Computed values

According to r2SCAN+rVV10, BaRu2Sb2 in No. 139 has a density of electronic states at εF of 0.32 per eV per atom.